First-principles data

r2SCAN+U predicts that UMn2O6 (space group P312, no. 149) has a density of 6.82 g/cc and a formation energy ΔE_cp relative to the most competing phases of 90 meV per atom.
r2SCAN meta-GGA predicts that ZnBaP2O7 (space group C2, no. 5) has a density of 3.95 g/cc, a formation energy ΔE_cp relative to the most competing phases of 74 meV per atom and a cohesion energy of 5.29 eV atom⁻¹.
r2SCAN+rVV10 predicts that Th2MgC2Cl2 (space group R-3m) has a density of 6.48 g/cc, a formation energy ΔE_cp relative to the most competing phases of 176 meV per atom and a cohesion energy of 5.75 eV atom⁻¹.
r2SCAN+rVV10 predicts that KZr3Te6 (space group R-3) has a density of 4.93 g/cc, a formation energy ΔE_cp relative to the most competing phases of -2 meV per atom, a cohesion energy of 4.51 eV atom⁻¹ and a DOS at the Fermi level of 0.38 per eV per atom.